Crystal; Symmetry; System; Theory; Surface energy σ [J/m2]
GdTi6Sn4; R-3m; (10-11) surface, ending in half a plane of Gd over TiSn; DFT (r2SCAN); 1.45
beta-berlinite (AlPO4); -; (10-12) surface, outermost layer O, subsurface O; DFT (r2SCAN); 1.18